Compound & System & Functional & Remark & q (stable for all EF in the 1L-MoS2 gap) [e] \\
\hline
N monovacancy near the interface of h-BN-capped monolayer MoS2 & 5.1 Å into the h-BN from interface 2, at a site bonded to 3 B & TASK & one site in one model; shallow levels aren't counted & 1 \\